First-principles data

| crystal | space group | method | remark | result | experiment |
|---|---|---|---|---|---|
| MnRhGa | P3m1 | r²SCAN | - | largest atomic moment 3.80 μB; magnetisation 0.00 T; size of the spin polarisation at Fermi level 0.00 %; lead of parallel spins over the best other order -167 meV per magnetic atom | - |
| Ti₂MoMn₂AlC₄ | P-6m2 | r²SCAN | - | largest atomic moment 2.06 μB; magnetisation 0.00 T; size of the spin polarisation at Fermi level 0.00 %; lead of parallel spins over the best other order -24 meV per magnetic atom | - |
| Ga₂CrO₅ | C2/m | r2SCAN+U+rVV10 | the magnetic order is undecided | largest atomic moment 1.95 μB; magnetisation 0.29 T; size of the spin polarisation at Fermi level 100 %; lead of parallel spins over the best other order 0.0 meV per magnetic atom | - |
| Mn₃Pt | P-4m2 | r²SCAN | - | largest atomic moment 3.86 μB; magnetisation 0.00 T; size of the spin polarisation at Fermi level 0.00 %; lead of parallel spins over the best other order -234 meV per magnetic atom | Mn3Pt (phase not stated): ordered moment 3 μB (for Mn, triangular structure, neutron diffraction) |
| MnTiO₃F | Cc | r2SCAN+U | - | largest atomic moment 3.37 μB; magnetisation 0.72 T; lead of parallel spins over the best other order 3 meV per magnetic atom | - |
| In₃O₅ | P-1 | r²SCAN | - | largest atomic moment 0.57 μB; magnetisation 0.00 T; lead of parallel spins over the best other order -5 meV per magnetic atom | - |
| Y2IrO5 | P212121 | r²SCAN | - | largest atomic moment 0.46 μB; magnetisation 0.12 T; lead of parallel spins over the best other order 3 meV per magnetic atom | - |
| Mg₇NiMn₆O₁₄ | P4mm | r2SCAN+U | - | largest atomic moment 4.18 μB; magnetisation 0.00 T; lead of parallel spins over the best other order -77 meV per magnetic atom | - |
| Zr₂VSi | Pbcm | r²SCAN | the magnetic order is undecided | largest atomic moment 0.41 μB; magnetisation 0.00 T; size of the spin polarisation at Fermi level 0.00 %; lead of parallel spins over the best other order -1 meV per magnetic atom | - |
| Mn₆InSb | P-6m2 | r²SCAN | - | largest atomic moment 3.96 μB; magnetisation 0.68 T; size of the spin polarisation at Fermi level 12 %; lead of parallel spins over the best other order -37 meV per magnetic atom | - |
| Ge3MoN3 | P63/mmc | r²SCAN | - | largest atomic moment 0.43 μB; magnetisation 0.00 T; size of the spin polarisation at Fermi level 0.00 %; lead of parallel spins over the best other order -5 meV per magnetic atom | - |
| CuCoF3 | P21/m | r2SCAN+U | the magnetic order is undecided | largest atomic moment 2.63 μB; magnetisation 0.57 T; lead of parallel spins over the best other order 0.0 meV per magnetic atom | - |
| Mn₂CoAl₂Ge | P4/mmm | r²SCAN | - | largest atomic moment 3.33 μB; magnetisation 0.00 T; size of the spin polarisation at Fermi level 0.00 %; lead of parallel spins over the best other order -30.2 meV per magnetic atom | - |
| SrFe₆WO₁₃ | Fm-3 | r2SCAN+U | - | largest atomic moment 3.85 μB; magnetisation 0.00 T; lead of parallel spins over the best other order -147.5 meV per magnetic atom | - |
| NiAl₂O₃(O₂) | C2/c | r2SCAN+U | - | largest atomic moment 1.67 μB; magnetisation 0.00 T; lead of parallel spins over the best other order -18 meV per magnetic atom | - |
| MnWSiS₆ | P2₁/c | r2SCAN+rVV10 | - | largest atomic moment 2.80 μB; magnetisation 0.00 T; lead of parallel spins over the best other order -38 meV per magnetic atom | - |
| V₂GeAs | P2₁/m | r²SCAN | - | largest atomic moment 1.69 μB; magnetisation 0.00 T; size of the spin polarisation at Fermi level 0.00 % | - |
| CaRu₂O₄ | Pnma | r²SCAN | - | largest atomic moment 0.51 μB; magnetisation 0.00 T; lead of parallel spins over the best other order -3 meV per magnetic atom | - |
| Zr₂Nb₂Mn₃ | P6/mmm | r²SCAN | - | largest atomic moment 3.33 μB; magnetisation 0.24 T; size of the spin polarisation at Fermi level 0.00 %; lead of parallel spins over the best other order -153 meV per magnetic atom | - |
| Ni₂ScNbO₆ | P4/nmm | r2SCAN+U | - | largest atomic moment 1.56 μB; magnetisation 0.00 T; lead of parallel spins over the best other order -91 meV per magnetic atom | - |
| Re₂FeB | P6₃/mmc | r²SCAN | - | largest atomic moment 2.71 μB; magnetisation 0.00 T; size of the spin polarisation at Fermi level 0.00 %; lead of parallel spins over the best other order -142 meV per magnetic atom | - |
| Cr2ZnGe | P4/mmm | r²SCAN | - | largest atomic moment 3.41 μB; magnetisation 0.00 T; size of the spin polarisation at Fermi level 0.00 %; lead of parallel spins over the best other order -260 meV per magnetic atom | - |
| La₂FeS₄ | P2₁/m | r2SCAN+rVV10 | - | largest atomic moment 3.13 μB; magnetisation 0.00 T; lead of parallel spins over the best other order -83 meV per magnetic atom | - |
| Sr₃Sc₃Sb₄ | Cm | r²SCAN | the magnetic order is undecided | largest atomic moment 0.27 μB; magnetisation 0.04 T; size of the spin polarisation at Fermi level 98 %; lead of parallel spins over the best other order 2 meV per magnetic atom | - |